| crystal | space group | system | theory | ΔEf [eV] |
|---|---|---|---|---|
| Ba2TiNbO6 | P4/mmm | neutral O vacancy (V_O) (next to 2 Ti), 30-atom cell, μi = μi(pure element) | r2SCAN | 6.54 |